Formula; Space group; System; Functional; Remark; Result
HfTiS4; P21/m, monoclinic; neutral sulfur interstitial (S_i), cell size N_atoms = 36; r2SCAN+D3(BJ); -; maximum displacement of a host atom from its unrelaxed position 1.062 angstrom
Ir2CoGe4; -; (110) slab, roughly 10 angstroms thick, using the ordered phase's crystallographic axes, outermost germanium atoms replaced by aluminum; DFT-HSE06; -; E_vac − EF 4.50 eV
Zr4TiZn; Cmmm; (100) surface, 10.8 Å film; HISS; -; E_vac − EF 3.65 eV
TaCr2S6; P-31m, trigonal; -; HSE06+D3(BJ); doubtful: it includes the strain energy of another functional's geometry; formation energy per atom -1.00 eV per atom
Zr3Ta2Ti3Si8; Pm; neutral Zr vacancy (site 1 of 3), 32-atom cell, from the pure elements; DFT-PBEsol; -; formation energy 3.56 eV
MgPt4Zn2Ge; P4/mmm, tetragonal; -; DFT-r2SCAN; -; "a 4.039 angstrom; length of lattice vector c 7.226 angstrom"
BaAgTeF; P4/nmm; Mn substituting for Ag, 1 in 8; r2SCAN+rVV10; -; "total magnetization of the cell 4.074 μB; max. atomic spin moment ms 4.029 μB"
AmCl3; P63/m, hexagonal; -; GAM; -; max. atomic spin moment ms 6.185 μB
MgMnPd6; I4mm; -; DFT-r2SCAN; -; "D(E) averaged from about 0.2 eV below to about 0.2 eV above EF 0.772 states/eV per atom; degree of spin polarisation around EF -24.43 %; max. atomic spin moment ms 4.128 μB"
LiMgPtSb; F-43m, cubic; neutral antisite magnesium on the lithium sublattice (Mg_Li), 32-atom supercell, elemental reference states; SevenNet-0 (machine-learned potential); -; formation energy 0.82 eV
RbLi2AcBiSb; C2/m, monoclinic; -; SevenNet-l3i5 (machine-learned potential); -; "polycrystalline transverse sound velocity 1.258 km s⁻¹; elastic Debye temperature θD 128.7 K"
As4Te3S3; Cm, monoclinic; -; rev-vdW-DF2; -; atomic volume 25.0 Å³/atom
Ga2BP3; Cm, monoclinic; -; r2SCAN+SOC; -; calculated energy band gap 1.07 eV
BaSrZrMnO6; F-43m; -; DFT-r2SCAN; not the ground state; "G_Hill 110.0 GPa; Young's modulus E in the Hill approximation 273.4 GPa; max. atomic spin moment ms 2.617 μB; mixing enthalpy with respect to Fm-3m Sr2ZrMnO6 and Fm-3m Ba2ZrMnO6 6.347 meV per atom; VRH Poisson's ratio 0.242; speed of sound (longitudinal, polycrystalline) 7.304 km s⁻¹"
LaY2In3; P4/mmm, tetragonal; aluminum on the indium site (Al_In) (14-fold site), 1 in every 12 substituted; MACE-MPA-0 (machine-learned potential); -; substitution energy 0.27 eV
Y2AuZn; P4/mmm, tetragonal; silver on the gold site (Ag_Au), 1 in every 8 substituted; N12; -; D(E) averaged from about 0.4 eV below to about 0.4 eV above EF 0.762 states/eV per atom